DFT results

When the band of the symmetric C-H stretch of CH3 bonded to Si (3 modes per cell) at the reacting site after the step SiMe3(NMe2) → SiMe3* + NMe2* on Mo(110) bearing 0.5 ML O at threefold hollow sites in a (2×1) arrangement (1.1 nm² cell) is calculated with DFT-PBEsol (remark: the product may have lower forms), the mean bond distance of the stretching bonds is 1.104 angstrom. When the band of the antisymmetric C-H stretch of CH3 bonded to C (4 modes per cell) at the reacting site after the step O-H* + SiMe3(NEt2) → O-SiMe2(NEt2)* + CH4 on α-cristobalite SiO2(101) surface with 4.9 single silanol groups per nm² (1.6 nm² cell) is calculated with DFT-PBEsol (remark: the product may have lower forms), the mean bond distance of the stretching bonds is 1.103 angstrom.